DFT results

formula; space group; case; experiment; functional; result
3C-SiC; F-43m; (110) surface; SiC (cubic, F-43m): ionisation energy = 7 eV (photoemission threshold); r2SCAN; ionization energy 5.66 eV
LiCaCu₂Al₂ intermetallic; Cmmm, orthorhombic; -; -; PBEsol; "shear modulus G 41 GPa; Young's modulus 100 GPa"